Computed values

HSE12s run on Li2NiO2 [P-3m1], (0001) surface, 9.9 Å film finished: largest on-site spin moment = 1.751 μB
LDA run on monoclinic BaSr3Au4Sn2 [No. 5] finished: average DOS within approximately ±0.4 eV of the Fermi level = 0.364 states/eV per atom
r2SCAN+D3(BJ)-ATM run on orthorhombic Cu2SiSe3 [No. 44], (010)-oriented surface, 11.5 Å film finished: surface formation energy = 0.41 J/m²
HSEsol run on rhombohedral La4In3 [No. 148] finished: theoretical VBM–CBM gap = 0.00 eV
LDA run on rhombohedral Li2CaAg2As2 [No. 166] finished: average DOS within approximately ±0.2 eV of the Fermi level = 0.120 states/eV per atom
r2SCAN run on tetragonal SrNi4Cu8 [No. 139], cobalt atom occupying a copper lattice site (9-fold site), 12.5% Co finished: average DOS within approximately ±0.4 eV of the Fermi level = 0.631 states/eV per atom, electron spin polarization in an energy window around E_F = -38.30 %, net μ_spin per cell = 3.069 μB, largest on-site spin moment = 2.009 μB
r2SCAN run on tetragonal YC2 [No. 139] finished: average DOS within approximately ±0.4 eV of the Fermi level = 0.246 states/eV per atom
TM run on cubic SrCu3O4 [No. 223], neutral copper-site vacancy, 32-atom cell, from the pure elements (remark: doubtful: it includes the strain energy of another functional's geometry) finished: ΔE_f = 1.02 eV
HSEsol run on triclinic Hg6ZnCdTe8 [No. 1] finished: theoretical VBM–CBM gap = 0.19 eV
r2SCAN run on Pd4Ni2Ge2Si [Amm2], (010) surface, 10.9 Å film finished: mean nearest-neighbor separation = 2.395 angstrom, height difference between the highest and lowest nuclei in the film = 9.491 angstrom, minimum atomic pair distance r_min = 2.281 angstrom
r2SCAN+SOC run on Ga2Sn4BiAs [I-4] finished: atomic volume = 31.5 Å³/atom
PBEsol run on hexagonal Mg2IrAl3 [No. 194], (10-10)-oriented surface, 4.5 Å film finished: vacuum work function = 3.89 eV
r2SCAN-L run on Sc2VAlO6 [R3], N substituting for O (site 2 of 2), 16.7% N finished: net μ_spin per cell = 1 μB, largest on-site spin moment = 0.975 μB
HSE06 run on rhombohedral AlNbC2 [No. 166], (11-20)-oriented surface, 4.7 Å film finished: theoretical VBM–CBM gap = 0.00 eV
HSE06 run on MoCo2Al [Fm-3m], neutral Co-on-Mo antisite, 32-atom cell finished: average DOS within approximately ±0.4 eV of the Fermi level = 0.272 states/eV per atom, electron spin polarization in an energy window around E_F = 70.89 %, net μ_spin per cell = 22.98 μB, largest on-site spin moment = 2.038 μB
PET-OMAD-S (machine-learned potential) run on monoclinic TiMo2NbC4 [No. 12] finished: atomic volume = 10.3 Å³/atom